First-principles data

Ir2NiO6(0 0 1) surface (No. 136), d_slab = 13.9 Å | HISS | net magnetization 0.37 μB per atom
La4Ni3Sb8 (No. 42) | r2SCAN+rVV10 | DOS near EF (about ±0.4 eV) 0.539 states/eV per atom
Be2Zn2TeSe3 (No. 6) | HSE06 | theoretical VBM–CBM gap 2.45 eV
Sc2Bi2TeSe (No. 99) | PET-MAD-S 1.6 (machine-learned potential) | average volume per atom 26.3 A^3/atom
Cu2RhSe4(0 0 1) surface (No. 10), d_slab = 11.4 Å | r²SCAN | E_vac − EF 5.20 eV
Ca2SOCl2 (No. 5) | r2SCAN+D3(BJ) (remark: doubtful: the cell and its end members may not have kept one structure) | CaOCl–CaSCl mixing energy (C2/m endmembers as reference) -41.84 meV atom⁻¹
SrGa2B2O7 (No. 155) | r²SCAN | a-axis lattice constant 4.939 angstrom | length of lattice vector c 24.95 angstrom
NbS2, sheet | GFN1-xTB (tight binding) | DOS near EF (about ±0.4 eV) 0.902 states/eV per atom
LaAuO (No. 166) | MACE-MPA-0 (machine-learned potential) | Voigt–Reuss–Hill shear modulus 26.39 GPa | Hill Young's modulus EH 71.53 GPa | elastic tensor component C11 115.8 GPa | elastic tensor component C12 66.95 GPa | elastic tensor component C13 67.80 GPa | elastic tensor component C33 104.6 GPa
MgCdHf2Bi2 (Cmcm) | PET-OMat-S (machine-learned potential) | Voigt–Reuss–Hill shear modulus 22.30 GPa | Hill Young's modulus EH 59.70 GPa | maximum zone-centre phonon frequency ω_max of the modelled cell 216.3 cm^-1 | MgHfBi–CdHfBi mixing energy (I4/mmm endmembers as reference) 2.104 meV atom⁻¹ | ν (Hill average) 0.339 | longitudinal acoustic velocity (polycrystalline average) 3.018 km s⁻¹
Ru2Si (Pnma) | HSE06 | DOS near EF (about ±0.4 eV) 0.508 states/eV per atom
LaZn2GeN (No. 63) | optPBE-vdW | DOS near EF (about ±0.4 eV) 0.182 states/eV per atom
CaPtPdGa2(1 0 0) surface (No. 129), d_slab = 8.2 Å | PBEsol | DOS near EF (about ±0.2 eV) 0.450 states/eV per atom
Mg14InSn (P4/mmm), neutral N interstitial, 32-atom cell | LDA | DOS near EF (about ±0.4 eV) 0.408 states/eV per atom
Bi5SbSe3Te6, neutral Se on the Te site (Se_Te) (site 4 of 6) in a sheet, 30-atom host supercell | HISS+SOC (remark: doubtful) | IP 5.88 eV
Ag3Cu2NiSn2 (No. 115) | r²SCAN | DOS near EF (about ±0.4 eV) 0.331 states/eV per atom
CaZnGe(11-20) surface (No. 187), d_slab = 8.4 Å | LDA (remark: doubtful: it includes the strain energy of another functional's geometry) | surface formation energy 1.33 J/m2
Mg8LaSb6 (No. 148), substitutional Pb on the Sb site (Pb_Sb), substituted fraction x = 1/12 | r²SCAN | a-axis lattice constant 8.057 angstrom | length of lattice vector c 22.19 angstrom | average of the 7 shortest interatomic distances from the doping site 2.971 angstrom | change in cell volume per atom 0.344 %
SrAgVTe3 (P21/m), (001) surface, 9.4 Å film | r²SCAN | ⟨dNN⟩ 2.837 angstrom | slab thickness d between the centres of the outermost atoms 7.219 angstrom | shortest interatomic distance d_min 2.687 angstrom
Ta2Se9 (P-1), neutral Se vacancy (site 7 of 9), 44-atom cell, Ta-rich | rVV10 | energy of formation 0.18 eV
Hf2As(10-10) surface (No. 189), d_slab = 18.7 Å | r²SCAN | ⟨dNN⟩ 2.734 angstrom | slab thickness d between the centres of the outermost atoms 17.20 angstrom | shortest interatomic distance d_min 2.644 angstrom
Tl4SSe (No. 2) | HSE06 (remark: doubtful: it relaxed to a cell whose proportions differ from the given one's by over 8%) | theoretical VBM–CBM gap 0.24 eV
PbGeSn4S4TeSe (No. 8) | PBEsol | electron effective mass 0.35 m_0
SnPt3S4Se4 (No. 164), substitutional Te on the S site (Te_S) (site 1 of 2), substituted fraction x = 1/16 | DD-RSH-CAM | theoretical maximum gap around the Fermi energy 0.724 eV | theoretical energy of the lowest unoccupied state relative to the highest occupied state 0.724 eV